Simulation summary

SiMe3(NMe2) adsorbed on bare bixbyite Y2O3(111) (coverage 0.52 per nm², intact) was studied in r²SCAN+rVV10, where its shortest bond from adsorbate N to surface Y equals 2.77 Å, its largest change in Si-N bond length on adsorption equals 0.044 Å, its largest change in C-N bond length on adsorption equals 0.034 Å and its largest change in Si-C bond length on adsorption equals -0.013 Å.